When perovskite ErGaO3 is calculated with r²SCAN, the Fröhlich coupling α of the electrons is 1.71, the binding of the electrons' large polaron is 125.1 meV, the mass of the electrons' large polaron is 0.594 mₑ, the Fröhlich coupling α of the holes is 4.25, the binding of the holes' large polaron is 326.3 meV and the mean energy of the longitudinal polar phonons is 72 meV. When InO (Pbca) is calculated with r²SCAN, the Fröhlich coupling α of the electrons is 0.89, the binding of the electrons' large polaron is 39.1 meV, the mass of the electrons' large polaron is 0.211 mₑ, the Fröhlich coupling α of the holes is 1.69, the binding of the holes' large polaron is 74.2 meV and the mean energy of the longitudinal polar phonons is 44 meV. When Ti2O3F2 (C2/c) is calculated with r²SCAN, the Fröhlich coupling α of the electrons is 3.63, the binding of the electrons' large polaron is 344.4 meV, the Fröhlich coupling α of the holes is 3.45, the binding of the holes' large polaron is 330.0 meV, the mean energy of the longitudinal polar phonons is 91 meV and the electronic permittivity behind the polarons is 4.91.